Calculated properties

SnCu4As4 (P-43m) by r2SCAN -> density of states within about 0.2 eV of the Fermi level 0.486 states/eV per atom